Calculated properties

We ran r2SCAN on HSE06 geometries on Mn on the Hf site in ZrHfO$_4$ (space group #7) (polar orthorhombic phase, Hf/Zr in alternating (001) planes, q = +1, S = 2, approx. C1 symmetry) (remark: a state with opposed spins is lower; the ground state is unsure) and found that its net spin on all the Hf atoms is 0.00 electrons, its net spin on all the Mn atoms is 2.84 electrons, its net spin on all the O atoms is 1.15 electrons and its net spin on all the Zr atoms is 0.01 electrons.

We ran r2SCAN on HSE06 geometries on a pair made of As on the Si site and Ga on the Si site in low quartz (SiO$_2$) (charge +1, spin 1/2, about C1 symmetry, nucleus: Si with 4 O at 1.60 to 1.63 Å, 3.85 Å from the atom with the most spin) (remark: HSE06, which gave the structure, may spread the hole too far; the isotropic part lacks core polarization) and found that its isotropic ²⁹Si hyperfine coupling a is 4.70 MHz and its axial ²⁹Si hyperfine coupling b (A∥ = a + 2b) is -0.40 MHz.

When Mo at the Σ3(111)[1$\bar{1}$0] symmetric tilt CTB of fcc Ir (on Ir sites, solute coverage 3.12 atoms/nm²) is calculated with r2SCAN, the shortest Mo-Ir distance is 2.70 Å, the Bader charge of the Mo solute is 1.21 e and the expansion normal to the boundary, relative to the clean one is 0.01 Å.

When the 90 O atoms in amorphous ternary oxide containing indium and zinc in a mole ratio of 1 to 1 (pristine structure from quench run 5) is calculated with r2SCAN with semicore states (remark: such values missed their lab check; a learned potential made the glass), the mean size of the quadrupole coupling C_Q of ¹⁷O (over all) is 2.74 MHz, the mean size of the quadrupole coupling C_Q of ¹⁷O (over the 16 bonded to 3 metals) is 4.16 MHz, the mean size of the quadrupole coupling C_Q of ¹⁷O (over the 71 bonded to 4 metals) is 2.46 MHz and the mean size of the quadrupole coupling C_Q of ¹⁷O (over the 3 bonded to 5 metals) is 1.57 MHz.

When H_i in a-In-Hf-Zn-O (In:Hf:Zn = 3:1:2) (mean of the values at the individual sites) is calculated with HISS (remark: a learned potential made the glass; not checked against measurements), the transition level below conduction band (+1/-1, counting only the hydride at -1) is -0.24 eV.

We ran harmonic transition-state theory on RPBE//rev-vdW-DF2 on the reaction AlH(N(CH3)3)* → AlH* + N(CH3)3* on Al/Cu-terminated η2-CuAl(001) (axes b < c < a) and found that its log10 of the forward rate constant in s⁻¹ (200 °C) is 7.3, its log10 of the forward rate constant in s⁻¹ (300 °C) is 8.4, its log10 of the forward rate constant in s⁻¹ (400 °C) is 9.1 and its log10 of the backward rate constant in s⁻¹ (300 °C, per site at unit coverages) is 9.0.

When the gas-phase ligand exchange WH2Cp2 + AlI3 → WHCp2I + AlHI2 is calculated with transition-state theory with Eckart tunneling on r2SCAN-D4//ωB97X-D3(BJ) (remark: not checked against measurements; the pair may be trapped as a complex), the log10 of the rate constant in cm³ molecule⁻¹ s⁻¹ (100 °C, high-pressure limit) is -21.1, the log10 of the rate constant in cm³ molecule⁻¹ s⁻¹ (200 °C, high-pressure limit) is -20.1, the log10 of the rate constant in cm³ molecule⁻¹ s⁻¹ (300 °C, high-pressure limit) is -19.4 and the log10 of the rate constant in cm³ molecule⁻¹ s⁻¹ (400 °C, high-pressure limit) is -18.9.

We ran HSE06 ΔSCF on r2SCAN geometries on an In atom (with a share of the trapped electrons; neighbours O at 2.07, 2.12, 2.17 and 2.50 Å; nearest metal In at 2.89 Å; 1.9 Å from the defect) at an O vacancy with one H 3.3 Å away (charge -1; as H on metal; the missing O was bonded to 3 In; the metals nearest to the vacant site are In at 1.4 Å, In at 1.9 Å, In at 2.3 Å, In at 3.1 Å and In at 3.8 Å) in amorphous In$_2$O$_3$ (remark: not checked against measurements; a learned potential made the glass; metals trap two of the electrons, and in HSE06 such forms are almost never as stable as charge +1; without the cell's charged background, about 0.2 eV higher per unit of positive charge) and found that its core-level In 3d binding-energy shift (relative to its element's mean in the defect-free film) is -0.40 eV.

We ran detailed balance with unit sticking on rev-vdW-DF2 on Al(CH3CH(CH2)CH3)2Br adsorbed on Al-terminated D023-ZrAl3(110) (remark: this method missed its lab check on binding energies; some starts fell apart, so it may be short-lived) and found that its log10 of the desorption rate constant in s⁻¹ (200 °C) is 1.0, its log10 of the desorption rate constant in s⁻¹ (300 °C) is 4.1 and its log10 of the desorption rate constant in s⁻¹ (400 °C) is 6.3.

When intact adsorbed 2,2,6,6-tetramethyl-3,5-heptanedione (enol) on 0.25 ML O(hcp)/Ru(0001)-(2×2) (adsorbate coverage of 0.57 per nm²) is calculated with r2SCAN on r2SCAN+rVV10 geometries, the work function with the adsorbate is 4.11 eV.

We ran r2SCAN+rVV10 on a loss peak (mostly the symmetric N-H stretch of NH2 bonded to Si) in the infrared difference spectrum (after less before, reacting groups only, field normal to the surface, 20 cm-1 line width) of the step N-H* + SiMe3(NMe2) → N-SiMe3* + HNMe2 on (2×1)-reconstructed Si(100) surface with each dimer capped by one NH$_2$ and one H and all NH$_2$ on the same side of the row (A$_{cell}$ = 1.2 nm²) (remark: not checked against measurements; the product may have lower forms) and found that its infrared intensity lost (per cell, as that of one line of the same height) is 6.7 km/mol.

We ran RPBE ΔSCF on r2SCAN+rVV10 geometries on a C atom (bonded to 3 H and N; one of 2 alike) of intact adsorbed SiMe3(NMe2) on adsorbate-free Pd (111) facet (adsorbate coverage of 0.95 per nm²) (remark: its lab check passed, but had no case like this) and found that its core-level C 1s binding energy (from the Fermi level, calibrated to one measured line) is 285.13 eV.

When the etch step CCl4(g) → CCl3 (on 2 Mg) + Cl (on 2 Mg), where the CCl3 is held only through its Cl, with no bond from its C to the surface (CCl4 breaking its C-Cl bond) on unpassivated MgO(100) surface (1.41 nm² slab model) is calculated with r2SCAN+rVV10, the highest occupied level of the slab (before the step, relative to vacuum) is -5.46 eV and the lowest unoccupied level of the slab (before the step, relative to vacuum) is -1.39 eV.

When gaseous GeMe(OMe)3 (name: trimethoxy(methyl)germane) is calculated with G0W0@ωB97X-D3(BJ)//ωB97X-D3(BJ) (remark: not checked against measurements), the binding energy of occupied level 14 (counted from the highest, with levels of like energy grouped) is 22.1 eV, the binding energy of occupied level 15 (counted from the highest, with levels of like energy grouped) is 23.3 eV, the binding energy of occupied level 16 (counted from the highest, with levels of like energy grouped) is 30.4 eV and the binding energy of occupied level 17 (counted from the highest, with levels of like energy grouped) is 31.1 eV.

We ran PBEsol on r2SCAN+rVV10 geometries on a vacuum-separated HfO$_2$ (010) slab containing 6 cation planes and constructed from the non-centrosymmetric orthorhombic structure (space group Pca2_1) (Ps ∥ c, clean 2×1 surface supercell, 2 Al_Hf and 1 V_O per 53 Å² cell, placed in the central layers) (remark: not checked against measurements; the doped film is only metastable) and found that its solution energy (taking up corundum and giving off monoclinic HfO2) is 0.599 eV per Al.

We ran DD-r2SCAN on Rh on the Ga site in zinc-blende GaP (space group #216) (spin magnetic moments of 3 and 2 μB in charge states -1 and -2, respectively) (remark: such values missed their lab check) and found that its vertical emission energy if radiative (electron capture at charge -1) is 0.33 eV, its vertical photoionization energy (electron release from charge -2) is 0.72 eV, its vertical emission energy if radiative (hole capture at charge -2) is 1.64 eV and its vertical photoionization energy (hole release from charge -1) is 2.02 eV.